formula & system & method & arsenic-75 quadrupolar coupling constant CQ [MHz] & Voronoi spin population of the atom [electrons] \\
\hline
cubic GaAs & antisite As on the Ga sublattice next to a Sn substitutional on Ga, charge 0, spin 1/2, about Cs symmetry, nucleus: As with 4 Ga at 2.44 to 2.45 Å, 5.57 Å from the atom with the most spin, mean of 2 alike & PBEsol on HSE06 geometries & -10.9 & 0.013 \\